DFT results

Task: estimate the WC result for the Ni-Cu-Al compound NiCuAl (P3m1, trigonal).
Answer: electronic density of states near the Fermi level (within about 0.2 eV) 0.533 states/eV per atom and average Fermi velocity 4.879 10⁵ m/s

Task: estimate the r²SCAN+rVV10 result for Cd$_{2}$SeTe (R$\bar{3}$m, rhombohedral).
Answer: electronic density of states near the Fermi level (within about 0.2 eV) 0.244 states/eV per atom, average Fermi velocity 4.189 10⁵ m/s and energy relative to the P4/nmm phase -1.00 meV per atom

Q: What does revPBE give for Ta3Mo3N4 (P4mm) (+4.5% shear strain between [001] and [110])?
A: The electronic density of states near the Fermi level (within about 0.2 eV) is 0.312 states/eV per atom.

Task: estimate the DFT (PBE) result for Au2Ag2In (P3m1).
Answer: electronic density of states near the Fermi level (within about 0.2 eV) 0.289 states/eV per atom